| Formula | Space group | Method | Interband contribution to ε_2 at 0.5 eV | Interband contribution to ε_2 at 0.75 eV | Interband contribution to ε_2 at 1 eV | Interband contribution to ε_2 at 1.25 eV | Interband contribution to ε_2 at 1.5 eV | Interband contribution to ε_2 at 2 eV |
|---|---|---|---|---|---|---|---|---|
| Y₅In₂Ga₂ | Cmce, No. 64 | DFT (r2SCAN) | 61 | 41 | 33 | 32 | 24 | 12 |